Simulation summary

At the DFT-LDA level, the cobalt nickel silicide CoNiSi2 (#25) (strained +3% in shear between [001] and [010]) shows a density of electronic states g(E) within roughly 0.2 eV on either side of the Fermi level of 0.453 states/eV per atom, an average vF of 3.358 10⁵ m/s, a maximum spin magnetic moment on a single atom of 0.000 μ_B, a strain energy Es of 4.843 meV/atom and a shear stress τ of 4.761 GPa.

According to GGA-PBEsol, MoTaCSi (#160) has a density of electronic states g(E) within roughly 0.2 eV on either side of the Fermi level of 0.784 states/eV per atom and an average vF of 3.853 10⁵ m/s.

According to optB86b-vdW, the tungsten vanadium carbide WVC2 (#25) has a density of electronic states g(E) within roughly 0.2 eV on either side of the Fermi level of 0.758 states/eV per atom and an average vF of 2.891 10⁵ m/s.

According to GGA-PBE, ordered TiSi0.5Ge1.5 (#8) has a density of electronic states g(E) within roughly 0.2 eV on either side of the Fermi level of 0.568 states/eV per atom.

According to r2SCAN meta-GGA, Ti3HfSi2Ge2 (#6) (uniaxial strain ε = -2.4% along [100]) has a density of electronic states g(E) within roughly 0.2 eV on either side of the Fermi level of 0.260 states/eV per atom, a strain energy Es of 7.718 meV/atom and a tension-positive uniaxial stress of -6.494 GPa.

At the GGA-PBE level, Fe4Pt3Pd intermetallic (#65) (+1% isotropic strain within the (010) plane) shows a density of electronic states g(E) within roughly 0.2 eV on either side of the Fermi level of 0.674 states/eV per atom, a spin polarisation of the electronic states near the Fermi level of -46.41 %, a maximum spin magnetic moment on a single atom of 2.962 μ_B, a strain energy Es of 3.237 meV/atom and an average in-plane stress (σxx + σyy)/2 (tensile > 0) of 3.901 GPa.

At the GGA-PBEsol level, ZrRuP (P-62m) (on the lattice of TiRuP) shows a density of electronic states g(E) within roughly 0.2 eV on either side of the Fermi level of 0.592 states/eV per atom.

According to PW91, CuIn4 intermetallic (#12) (at 1.5 gigapascals) has a density of electronic states g(E) within roughly 0.2 eV on either side of the Fermi level of 0.432 states/eV per atom.